DFT results

- 4H-SiC in P63mc, F on C's site next to Si on C's site, 4H polytype, charge 0, spin 1/2, on the quasi-cubic site of C and the quasi-cubic site of C, about C1 symmetry: hybrid DFT (HSE06) net spin on all the C atoms 0.25 electrons, net spin on all the F atoms 0.06 electrons, net spin on all the Si atoms 0.68 electrons
- cubic diamond (C), substitutional Mn impurity, charge +1, spin 1, about C3v symmetry: hybrid DFT (HSE06) net spin on all the C atoms -0.26 electrons, net spin on all the Mn atoms 2.26 electrons